- monoclinic Mg2CdSe3 (space group Cc, #9): an optimally tuned hybrid with spin-orbit coupling calculated bandgap 3.60 eV
- cubic Al8As7P (space group F-43m, #216): HSE06 calculated bandgap 2.03 eV
- monoclinic Mn5Ga6 (space group C2/m, #12): r2SCAN calculated bandgap 0.00 eV
- cubic Cd24Be7GaSe32 (space group P-43m, #215): r2SCAN+rVV10 calculated bandgap 0.00 eV